[ωB97M-V//r²SCAN+rVV10] crystalline ZnO (P63mc), etch reaction ZnO(s) + 2 iPrOH(g) → Zn(OiPr)2(g) + H2O(g) (remark: only r2SCAN+rVV10 has a lab check's verdict): overall reaction energy, normalized per atom removed = 2.06 eV
[HSE06-D3(BJ)//r²SCAN+rVV10] β-ZrF4(-111), reaction Zr* + 4 F* + 2 PMe3(g) → Zr vacancy + ZrF4(PMe3)2(g) at a top Zr atom (originally bonded to 6 F), 1.80 nm² cell (remark: not checked against measurements): overall reaction energy, normalized per atom removed = 0.79 eV
[rev-vdW-DF2//r²SCAN+rVV10] crystalline Y2O3 (Ia-3), etch reaction 1/2 Y2O3(s) + 3 HCl(g) + CO(g) → YCl3(CO)(g) + 1.5 H2O(g) (remark: only r2SCAN+rVV10 has a lab check's verdict): overall reaction energy, normalized per atom removed = 0.53 eV
[rev-vdW-DF2//r²SCAN+rVV10] crystalline MgO (Fm-3m), etch reaction MgO(s) + 2 HCOOH(g) → Mg(HCOO)2(g) + H2O(g) (remark: only r2SCAN+rVV10 has a lab check's verdict): overall reaction energy, normalized per atom removed = 0.85 eV
[ωB97M-V//r²SCAN+rVV10] fluorinated m-ZrO2(-111), F areal density 18.0 × 10¹⁴ cm⁻², reaction Zr* + 4 F* + 2 Si(CH3)3(OCH3)(g) → Zr vacancy + ZrF2(OCH3)2(g) + 2 SiF(CH3)3(g) at a top Zr atom (originally bonded to already come out onto the surface, 6.4 Å from its site, and has 6 F), on a reconstructed surface, cell area 1.33 nm² (remark: r2SCAN+rVV10 missed its lab check on which materials etch; the surface has many rebuilt forms, and lower ones may exist; the surface is metastable, as it has a lower form): overall reaction energy, normalized per atom removed = 2.29 eV
[HSE06-D3(BJ)//r²SCAN+rVV10] crystalline ZrF4 (C2/c), etch reaction ZrF4(s) + 4 HCOOH(g) → Zr(HCOO)4(g) + 4 HF(g) (remark: only r2SCAN+rVV10 has a lab check's verdict): overall reaction energy, normalized per atom removed = 3.17 eV
[RPBE//r²SCAN+rVV10] fluorine-passivated α-Al2O3(0001) with 15.3 fluorine atoms per nm², reaction Al* + 3 F* + en(g) → Al vacancy + AlF3(en)(g) (en = ethylenediamine) at a top Al atom (originally bonded to 3 O and 3 F), simulation cell with a 1.37 nm² cross-section parallel to the surface (remark: not checked against measurements): overall reaction energy, normalized per atom removed = 0.91 eV
[HSE06-D3(BJ)//r²SCAN+rVV10] crystalline In2O3 (Ia-3), etch reaction 1/2 In2O3(s) + 3 CH3SH(g) → In(SCH3)3(g) + 1.5 H2O(g) (remark: only r2SCAN+rVV10 has a lab check's verdict): overall reaction energy, normalized per atom removed = 0.48 eV
[RPBE//r²SCAN+rVV10] LaF3(0001), reaction La* + 3 F* + 2 HCl(g) → La vacancy + LaFCl2(g) + 2 HF(g) at a top La atom (originally bonded to 9 F), 1.33 nm² cell (remark: r2SCAN+rVV10 missed its lab check on which materials etch): overall reaction energy, normalized per atom removed = 3.21 eV
[ωB97M-V//r²SCAN+rVV10] crystalline NiCl2 (R-3m), etch reaction NiCl2(s) + Hdmae(g) → NiCl(dmae)(g) + HCl(g) (dmae = 2-dimethylaminoethoxide) (remark: only r2SCAN+rVV10 has a lab check's verdict): overall reaction energy, normalized per atom removed = 2.32 eV
[r²SCAN+rVV10] (01-12) facet of InF3, reaction In* + 3 F* + 2 Si(CH3)3(OCH3)(g) → In vacancy + InF(OCH3)2(g) + 2 SiF(CH3)3(g) at a top In atom (originally bonded to 6 F), simulation cell with a 1.17 nm² cross-section parallel to the surface (remark: this method missed its lab check on which materials etch): overall reaction energy, normalized per atom removed = 4.60 eV
[HSE06-D3(BJ)//r²SCAN+rVV10] (010) facet of YF3, reaction Y* + 3 F* + H(Me2amd)(g) → Y vacancy + YF2(Me2amd)(g) + HF(g) (Me2amd = N,N'-dimethylacetamidinate) at a top Y atom (originally bonded to 8 F), simulation cell with a 1.66 nm² cross-section parallel to the surface (remark: r2SCAN+rVV10 missed its lab check on which materials etch): overall reaction energy, normalized per atom removed = 5.89 eV
[r²SCAN+rVV10] fluorinated monoclinic HfO2(-111), with 18.3 F per nm², reaction Hf* + 4 F* + 3 NH3(g) → Hf vacancy + HfF(NH2)3(g) + 3 HF(g) at a top Hf atom (originally bonded to already come out onto the surface, 6.3 Å from its site, and has 6 F), in a rebuilt form of the surface, 1.31 nm² cell (remark: this method missed its lab check on which materials etch; the surface has many rebuilt forms, and lower ones may exist; the surface is metastable, as it has a lower form): overall reaction energy, normalized per atom removed = 6.53 eV
[ωB97M-V//r²SCAN+rVV10] bulk Ga2O3 (C2/m), etch reaction 1/2 Ga2O3(s) + 3 Hacac(g) → Ga(acac)3(g) + 1.5 H2O(g) (remark: only r2SCAN+rVV10 has a lab check's verdict): overall reaction energy, normalized per atom removed = -0.14 eV
[rev-vdW-DF2//r²SCAN+rVV10] a-HfF4, reaction Hf* + 4 F* + 4 HI(g) → Hf vacancy + HfI4(g) + 4 HF(g) at a top Hf atom (originally bonded to 6 F), simulation cell with a 1.39 nm² cross-section parallel to the surface (remark: r2SCAN+rVV10 missed its lab check on which materials etch; one site of one small amorphous model): overall reaction energy, normalized per atom removed = 3.66 eV
[RPBE//r²SCAN+rVV10] α-AlF3(01-12) with one added AlF3 unit, reaction Al* + 3 F* + HCOOH(g) → AlF2(HCOO)(g) + HF(g) at the added Al atom (originally bonded to 5 F), 1.92 nm² cell (remark: r2SCAN+rVV10 missed its lab check on which materials etch): overall reaction energy, normalized per atom removed = 1.64 eV